DFT results

When a Rh atom occupying a Si lattice site in Ba<sub>3</sub>SiO<sub>5</sub> (tribarium silicate) [I4/mcm, no. 140] (1 out of 4) is calculated with r2SCAN+rVV10, the computed maximum bandgap in the neighbourhood of the Fermi energy is 1.878 eV and the computed HOMO-LUMO gap is 0.825 eV.
We ran HSE on a Nb atom occupying a Si lattice site in InSiTe<sub>3</sub> [P-31m, no. 162] (1 out of 6) and found that its computed maximum bandgap in the neighbourhood of the Fermi energy is 0.588 eV and its computed HOMO-LUMO gap is 0.000 eV.
We ran HSE on B substituting for Ge in kesterite Cu2ZnGeS4 [I-4] (1 in 4) and found that its computed maximum bandgap in the neighbourhood of the Fermi energy is 2.038 eV and its computed HOMO-LUMO gap is 0.000 eV. In the lab, undoped Cu2ZnGeS4 (kesterite, I-4) shows a band gap of 1.85 eV (direct).
When In4Al4P3As5 [Cm] is calculated with MS-PBEl, the computed maximum bandgap in the neighbourhood of the Fermi energy is 1.233 eV and the computed HOMO-LUMO gap is 1.233 eV.
When a neutral Se-on-Sn antisite (next to 3 S and 3 Se) in SnGe2SSe2 [P3m1] (36-atom cell) is calculated with HSE, the computed maximum bandgap in the neighbourhood of the Fermi energy is 0.448 eV and the computed HOMO-LUMO gap is 0.052 eV.
When NaLi<sub>2</sub>AsO<sub>4</sub> [Pmn2<sub>1</sub>, no. 31] is calculated with HISS, the computed maximum bandgap in the neighbourhood of the Fermi energy is 7.376 eV and the computed HOMO-LUMO gap is 7.376 eV.
We ran HSE on a neutral Au vacancy in Rb2KAu3Bi2 [R-3m] (32-atom cell) (remark: doubtful: the cell, or its vacuum, may be too small for this result) and found that its computed maximum bandgap in the neighbourhood of the Fermi energy is 0.624 eV.
We ran HSE on O substituting for F in K4H3F [Pm-3m] (1 in 4) (remark: doubtful: the cells may be in different spin or electronic states, so their differences needn't come from the stated change) and found that its computed maximum bandgap in the neighbourhood of the Fermi energy is 3.770 eV, its computed HOMO-LUMO gap is 0.748 eV and its highest spin moment of any atom is 0.748 μ_B.
We ran AM05 on BaTaRhO<sub>6</sub> [P312, no. 149] and found that its computed maximum bandgap in the neighbourhood of the Fermi energy is 1.545 eV and its computed HOMO-LUMO gap is 0.000 eV.
When a Br atom occupying an O lattice site in O1-nickel dioxide [P-3m1, no. 164] (5.56% Br substitution) is calculated with r2SCAN+D3(BJ), the computed maximum bandgap in the neighbourhood of the Fermi energy is 0.930 eV and the computed HOMO-LUMO gap is 0.000 eV.
When Cu<sub>2</sub>CdSiS<sub>4</sub> [Pmn2<sub>1</sub>, no. 31] is calculated with TASK, the computed maximum bandgap in the neighbourhood of the Fermi energy is 2.145 eV and the computed HOMO-LUMO gap is 2.145 eV. In experiments on it, the band gap is 2.45 eV (wurtz-stannite, 300 K, indirect).
We ran HSE on a S atom occupying a Te lattice site (site 2 of 4) in GeBi<sub>4</sub>Te<sub>7</sub> [P-3m1, no. 164] (1 out of 21) and found that its computed maximum bandgap in the neighbourhood of the Fermi energy is 0.924 eV and its computed HOMO-LUMO gap is 0.924 eV. As measured, undoped GeBi4Te7 (P-3m1) has a band gap of 0.21 eV (electrical resistivity).
We ran DD-r2SCANH on a Br atom occupying a Cl lattice site (6-fold site) in Cs<sub>2</sub>InCl<sub>5</sub> [P4/mmm, no. 123] (1 out of 20) and found that its computed maximum bandgap in the neighbourhood of the Fermi energy is 6.431 eV and its computed HOMO-LUMO gap is 6.431 eV.
We ran HSE on a S atom occupying a P lattice site (next to 3 Al and 1 In) in InAl<sub>5</sub>P<sub>6</sub> [C222, no. 21] (1 out of 12) and found that its computed maximum bandgap in the neighbourhood of the Fermi energy is 2.094 eV and its computed HOMO-LUMO gap is 0.000 eV.
When a Mo atom occupying a Mg lattice site in alpha-magnesium sesquicarbide (1 out of 16) is calculated with DSH, the computed maximum bandgap in the neighbourhood of the Fermi energy is 1.908 eV and the computed HOMO-LUMO gap is 1.908 eV.
When the neutral O vacancy (next to 2 Ge and 1 Si) in HfGe<sub>2</sub>SiO<sub>8</sub> [C2/m, no. 12] (24 atoms per supercell) is calculated with GGA-PBEsol, the computed maximum bandgap in the neighbourhood of the Fermi energy is 2.002 eV and the computed HOMO-LUMO gap is 2.002 eV.
When Ta substituting for V in NbVO5 [Pnma] (1 in 4) is calculated with HLE16, the computed maximum bandgap in the neighbourhood of the Fermi energy is 1.926 eV and the computed HOMO-LUMO gap is 1.926 eV.
We ran BLYP+D3 on Cd<sub>6</sub>S<sub>2</sub>Se<sub>3</sub>Te [P31m, no. 157] and found that its computed maximum bandgap in the neighbourhood of the Fermi energy is 0.835 eV and its computed HOMO-LUMO gap is 0.835 eV.
We ran HSE on RbMgBiCl<sub>6</sub> [P312, no. 149] and found that its computed maximum bandgap in the neighbourhood of the Fermi energy is 4.996 eV and its computed HOMO-LUMO gap is 4.996 eV.
We ran HISS on a neutral Sn vacancy in a sheet of ZrTiSnS6 (36-atom cell) and found that its computed maximum bandgap in the neighbourhood of the Fermi energy is 1.921 eV and its computed HOMO-LUMO gap is 1.921 eV.
When the neutral Se vacancy (site 1 of 3) in a sheet of Hf<sub>3</sub>TiS<sub>5</sub>Se<sub>3</sub> (36 atoms per supercell) is calculated with HISS (remark: doubtful), the computed maximum bandgap in the neighbourhood of the Fermi energy is 1.590 eV, the computed HOMO-LUMO gap is 1.590 eV and the net spin magnetic moment per cell is 2 μ_B.
We ran GGA-PBEsol on a neutral Br vacancy (4-fold site) in RaSrBr4 [R-3m] (24-atom cell) and found that its computed maximum bandgap in the neighbourhood of the Fermi energy is 3.132 eV and its computed HOMO-LUMO gap is 0.224 eV.
We ran r²SCAN on a two-dimensional crystal of Ga3TeSeS and found that its computed maximum bandgap in the neighbourhood of the Fermi energy is 1.883 eV and its computed HOMO-LUMO gap is 1.883 eV.
We ran HSE on a P atom occupying a Te lattice site (site 6 of 6) in Cd<sub>3</sub>Hg<sub>2</sub>ZnTe<sub>6</sub> [P1, no. 1] (1 out of 18) and found that its computed maximum bandgap in the neighbourhood of the Fermi energy is 0.944 eV and its computed HOMO-LUMO gap is 0.000 eV.
When the neutral Cd vacancy (site 1 of 4) in Cd<sub>4</sub>Zn<sub>3</sub>S<sub>4</sub>Se<sub>3</sub> [R3m, no. 160] (42 atoms per supercell) is calculated with HSE (remark: doubtful: the moment doesn't fit the electron count, so bands are partly filled on this k-mesh), the computed maximum bandgap in the neighbourhood of the Fermi energy is 1.491 eV, the computed HOMO-LUMO gap is 0.000 eV, the net spin magnetic moment per cell is 1 μ_B and the highest spin moment of any atom is 0.536 μ_B.
We ran mTASK on HfGe<sub>3</sub>Si<sub>2</sub>N<sub>8</sub> [C2/m, no. 12] and found that its computed maximum bandgap in the neighbourhood of the Fermi energy is 2.005 eV and its computed HOMO-LUMO gap is 2.005 eV.
We ran HSE on a Br atom occupying a S lattice site (site 3 of 5) in Mg<sub>4</sub>Zn<sub>4</sub>S<sub>5</sub>Te<sub>3</sub> [P3m1, no. 156] (1 out of 15) (remark: doubtful) and found that its computed maximum bandgap in the neighbourhood of the Fermi energy is 0.443 eV.
When N substituting for O (2-fold site) in CdSO4 [Cmcm] (1 in 24) is calculated with PBE0, the computed maximum bandgap in the neighbourhood of the Fermi energy is 3.695 eV, the computed HOMO-LUMO gap is 3.695 eV, the net spin magnetic moment per cell is 1 μ_B and the highest spin moment of any atom is 0.579 μ_B.
We ran DSH on a P atom occupying a Mg lattice site in CaTi2O4-type magnesium aluminate (10% P substitution) and found that its computed maximum bandgap in the neighbourhood of the Fermi energy is 4.574 eV, its computed HOMO-LUMO gap is 4.574 eV, its net spin magnetic moment per cell is 1 μ_B and its highest spin moment of any atom is 0.270 μ_B.
We ran BEEF-vdW on MoOCl<sub>3</sub> (molybdenum oxytrichloride) [C2, no. 5] and found that its computed maximum bandgap in the neighbourhood of the Fermi energy is 1.185 eV and its computed HOMO-LUMO gap is 0.481 eV.
When a neutral Ga-on-Al antisite in In2GaAlAs4 [I-42m] (40-atom cell) is calculated with HSEsol, the computed maximum bandgap in the neighbourhood of the Fermi energy is 0.972 eV and the computed HOMO-LUMO gap is 0.972 eV.
When an Ir atom occupying a vanadium lattice site in tetragonal scheelite bismuth vanadate (1 out of 4) is calculated with DD-r2SCANH (remark: doubtful: the moment doesn't fit the electron count, so bands are partly filled on this k-mesh), the computed maximum bandgap in the neighbourhood of the Fermi energy is 0.324 eV, the computed HOMO-LUMO gap is 0.000 eV, the net spin magnetic moment per cell is 1.248 μ_B and the highest spin moment of any atom is 0.716 μ_B.